Calculated properties

Q: What does r2SCAN give for Ni2GeSi (space group P2_1/c, No. 14)?
A: The magnetization M is 0.00 μB/atom.

Task: estimate the DD-RSH-CAM with spin-orbit coupling result for rock salt SrO (space group Fm-3m, No. 225).
Answer: calculated DD-RSH-CAM E_g(min. direct) − E_g(fundamental) 0.07 eV

Q: What does r2SCAN give for K5NaLiAl3Ge2O12 (space group P1, No. 1)?
A: The volume per atom is 14.3 A^3/atom.

Task: estimate the r²SCAN+rVV10 result for the lanthanum bismuth oxide La2BiO2 (space group Cmcm, No. 63).
Answer: magnetization M 0.00 μB/atom

Task: estimate the r2SCAN result for Zr12Au4C9Bi6 (space group P1).
Answer: calculated band gap E_g 0.00 eV

Task: estimate the r2SCAN result for Mg2Hf4TiNbN8 (space group I4/mmm, No. 139).
Answer: G 190 GPa and elastic modulus 459 GPa

Task: estimate the r2SCAN result for the samarium nickel antimonide Sm3Ni3Sb4 (space group I-43d, No. 220).
Answer: density ρ 8.47 g/cm³, ΔE vs. competing phases 36 meV per atom and Fermi-level density of states 0.62 per eV per atom

Q: What does r2SCAN give for Ga23Ge2As23 (space group P3m1, No. 156)?
A: The G is 46 GPa and the elastic modulus is 114 GPa.